Simulation summary

* vapor-phase SiF2 insertion into a bond of RuOF4 producing RuO(SiF3)F3: ωB97X-D3(BJ) (remark: a species has a lower, rearranged form) Hirshfeld charge on the Ru in the product 0.79 e, Hirshfeld charge on the Si in the product 0.53 e